Calculations on the initial uptake of MoF6 with no inhibitor on pristine TiC(100) compared to amorphous Si3N4 bearing NH2 (4.3 nm⁻²) and NH (4.3 nm⁻²) (p_precursor = 10 Pa) with transition-state theory on optB88-vdW//r2SCAN+rVV10 (no better than guessing on published processes) (remark: r2SCAN+rVV10 missed its lab check on sticking probabilities; first steps on ideal surfaces, not a film's selectivity; one patch of a glass that a learned potential made; the limits are for a further step that takes 1 s or no time; the slab has a lower form; this approach missed its lab check on selectivity; uptake on TiC(100) may be too high) yield a log₁₀ of uptake rate on TiC(100) over Si3N4 (lower limit, 550 °C) of 1.4 and an upper-bound log10 uptake-rate ratio TiC(100)/Si3N4 at 550 °C of 2.4.